According to DD-RSH-CAM, LiMgFeO3 (space group Imm2) (uniaxial [001] strain of +1.5%) has a total magnetic moment per atom of 0.00 μB/atom.